Mg2Cd5S5Se2 [Cm] by r²SCAN => cell parameter a 13.80 Å, cell parameter along the b axis 4.169 Å, cell length c 12.46 Å
Pt3Cu4 [I4/mmm] by GGA-PBEsol => C33 221.9 GPa, C44 115.5 GPa, Poisson's ratio (Voigt–Reuss–Hill average) 0.345, polycrystalline P-wave velocity 4.514 km s⁻¹, transverse elastic wave velocity in the polycrystal 2.197 km s⁻¹, Debye characteristic temperature from elastic data 312.9 K